TiCoAl2 (R-3m), (11-20) surface, 6.9 Å film; r2SCAN meta-GGA; surface energy per unit area 1.54 J m-2
As1 Y1 Zr1(100) surface (P4/nmm, no. 129), 4.1 Å film; vdW-DF-cx (remark: doubtful: it includes the strain energy of another functional's geometry); surface energy per unit area 1.63 J m-2
Mg1 Nb2 Rh3(110) surface (P4/mmm, no. 123), 4.1 Å film; r2SCAN meta-GGA; surface energy per unit area 1.96 J m-2
As1 Ca1 Mg1 Sb1 Sr1(100) surface (Cmc2₁, no. 36), 6.7 Å film; PET-MAD-S 1.6 (machine-learned potential); surface energy per unit area 0.91 J m-2
Eu1 Ga1(001) surface (C2/m, no. 12), 5.2 Å film; BEEF-vdW (remark: doubtful: it includes the strain energy of another functional's geometry); surface energy per unit area 0.62 J m-2
N2 O1 Zr2(100) surface (I4/mmm, no. 139), 10.0 Å film; HISS (remark: doubtful: it includes the strain energy of another functional's geometry); surface energy per unit area 1.20 J m-2
Co1 Pd2(001) surface (I4/mmm, no. 139), 5.5 Å film; MEAM (force field); surface energy per unit area 1.89 J m-2
Ga1 S2 Sb1 Te1(010) surface (Cc, no. 9), 9.3 Å film; DFT (PBEsol); surface energy per unit area 0.09 J m-2
BaSr2CrF8 (P-1), (110) surface, 10.6 Å film; MACE-MPA-0 (machine-learned potential); surface energy per unit area 0.30 J m-2
Au1 Y3 Zn2(112̄0) surface (P3̄m1, no. 164), 12.5 Å film; vdW-DF3-opt2 (remark: doubtful: it includes the strain energy of another functional's geometry); surface energy per unit area 1.19 J m-2
Cd1 Hg1 S1 Se1(100) surface (Pmn2₁, no. 31), 6.3 Å film; HSE06 hybrid DFT; surface energy per unit area 0.24 J m-2
Co1 Ti2(101) surface (I4/mmm, no. 139), 11.3 Å film; HSE06 hybrid DFT (remark: doubtful: it includes the strain energy of another functional's geometry); surface energy per unit area 2.73 J m-2
ScNi5Al4 (P4/mmm), (110) surface, 6.1 Å film; r2SCAN meta-GGA; surface energy per unit area 1.62 J m-2
Cd3HgS2Te2 (P3m1), (11-20) surface, 10.9 Å film; r2SCAN+D3(BJ) (remark: doubtful: it includes the strain energy of another functional's geometry); surface energy per unit area 0.29 J m-2
Pd1 Pt3 W2(110) surface (Pmm2, no. 25), 6.8 Å film; HSE06 hybrid DFT (remark: doubtful: it includes the strain energy of another functional's geometry); surface energy per unit area 2.29 J m-2
Al1 Mg1 Sc1 Y1(110) surface (F4̄3m, no. 216), 5.0 Å film; PET-OMAD-S (machine-learned potential); surface energy per unit area 1.09 J m-2
YFe2Ge2 (I4/mmm), (100) surface, 5.9 Å film; CHGNet 0.3.0 (machine-learned potential); surface energy per unit area 1.13 J m-2
Bi1 Br6 Cs1 Li2(112̄0) surface (R3̄, no. 148), 6.9 Å film; r2SCAN meta-GGA; surface energy per unit area 0.13 J m-2
Cu1 Fe1 Pd3(010) surface (Cmcm, no. 63), 8.9 Å film; DFT (PBEsol); surface energy per unit area 1.72 J m-2
Ca2Mg4Zn (R-3m), (0001) surface, 14.8 Å film; PBEsol+D3(BJ) (remark: doubtful: it includes the strain energy of another functional's geometry); surface energy per unit area 0.91 J m-2
Ba2 Si1(001) surface (Pnma, no. 62), 5.0 Å film; r2SCAN+D3(BJ); surface energy per unit area 0.43 J m-2
Fe1 Pt2 V1(100) surface (Pmmn, no. 59), 6.4 Å film; DFT (PBEsol) (remark: doubtful); surface energy per unit area 2.31 J m-2
cotunnite HfO₂(010) surface (Pnma, no. 62), 9.9 Å film; DFT (PBEsol); surface energy per unit area 1.44 J m-2
Ag1 I1 Te1(010) surface (C2/m, no. 12), 10.5 Å film; DFT-LDA (remark: doubtful: it includes the strain energy of another functional's geometry); surface energy per unit area 0.44 J m-2
Mg1 Pb6 S7(100) surface (C2/m, no. 12), 12.9 Å film; MS0 (remark: doubtful: it includes the strain energy of another functional's geometry); surface energy per unit area 0.23 J m-2
Cs1 S2 Sc1(112̄0) surface (P6₃/mmc, no. 194), 9.6 Å film; DFT (PBEsol); surface energy per unit area 0.47 J m-2
Cu1 Rh3 Ti2(101̄0) surface (P3̄m1, no. 164), 3.7 Å film; rev-vdW-DF2 (remark: doubtful: it includes the strain energy of another functional's geometry); surface energy per unit area 2.48 J m-2
Ag1 Ru5 Sc6(001) surface (Immm, no. 71), 13.5 Å film; SevenNet-0 (machine-learned potential); surface energy per unit area 1.49 J m-2
ullmannite-type IrSbSe(001) surface, 6.2 Å film; r2SCAN meta-GGA; surface energy per unit area 1.10 J m-2
ordered Zr₀.₂₅Ti₀.₇₅N(100) surface (I4/mmm, no. 139), 4.3 Å film; DFT-LDA (remark: doubtful: it includes the strain energy of another functional's geometry); surface energy per unit area 1.79 J m-2
Co2 Ni2 Ru1(100) surface (C2/m, no. 12), 7.2 Å film; AM05 (remark: doubtful: it includes the strain energy of another functional's geometry); surface energy per unit area 2.95 J m-2
C1 Cr3 N1(110) surface (Cmcm, no. 63), 10.5 Å film; HISS (remark: doubtful: it includes the strain energy of another functional's geometry); surface energy per unit area 2.46 J m-2